crystal & symmetry & theory & mean electron mass [electron masses] \\
\hline
C28H22N4O2 & #2 & r2SCAN+rVV10 & 7.00 \\
C11H9Cl2N3O4 & #2 & r2SCAN+rVV10 & 2.60 \\
GdHf4La3O14 & #166 & DFT (r2SCAN) & 13.00 \\
Ag2Br4CsLi & #23 & r2SCAN+rVV10 & 0.48 \\